First-principles data

| Compound | Space group | System | Theory | Remark | Result |
|---|---|---|---|---|---|
| ordered NiSe₀.₅Te₀.₅ | - | 2D form, uniaxially strained by -1.2% along a shortest lattice vector | rSCAN | - | calculated energy band gap 0.00 eV |
| CaMg₄Mn | P-6m2, hexagonal | - | MACE-MPA-0 (machine-learned potential) | - | bulk modulus K 30 GPa |
| LiGaSTe | P3m1 | - | SevenNet-l3i5 (machine-learned potential) | - | lowest optical phonon frequency at Γ (imaginary shown as negative) -57.47 cm⁻¹ |
| B2 LiMg | Pm-3m | at 6 GPa | MEAM (force field) | without LO-TO splitting | highest-frequency Γ mode without LO–TO splitting 296 cm⁻¹ |
| AlI₃ | - | 2D form, biaxial in-plane strain ε = +1% | r2SCAN+D3(BJ) | - | valence band maximum below the vacuum level 6.56 eV |
| gamma-Bi₂Sn₂O₇ | - | [001] axis strained uniaxially by +2% | DFT (PBE) | - | electron band mass 0.39 m_0 |
| ZrSi₂O₆ | C222, orthorhombic | - | DFT (r2SCAN) | - | volume 17.0 Å3/atom |
| LuIn₂AlO₆ | R3, rhombohedral | - | DFT (PBEsol) | doubtful | ΔH_f -2.42 eV atom⁻¹ |
| NbRuCoAl | P4mm | -0.8% biaxial strain in the (001) plane | SevenNet-0 (machine-learned potential) | doubtful: it relaxed to a cell whose proportions differ from the given one's by over 8%; without LO-TO splitting | highest-frequency Γ mode without LO–TO splitting 315 cm⁻¹ |
| Fe₆PtNi₅ | P4/mmm, tetragonal | [110] axis strained uniaxially by +1.6% | DFT (PBE) | - | lattice constant a 2.583 Å; cell length c 21.38 Å; calculated density 9.591 g/cm³; average nearest-neighbor distance 2.513 Å; shortest Ni nearest-neighbour distance 2.506 Å; longest Ni–neighbour distance in the first coordination sphere 2.583 Å |
| K₂TiMoO₆ | P4/mmm, tetragonal | - | DFT (r2SCAN) | - | electronic DOS in a window of about ±0.2 eV centered on the Fermi energy 0.092 states/eV per atom |
| La₂In₃Sn₂Pb | Pmmm, orthorhombic | - | PET-MAD-S 1.6 (machine-learned potential) | - | VRH shear modulus G 23.94 GPa; Young's modulus E in the Hill approximation 60.62 GPa |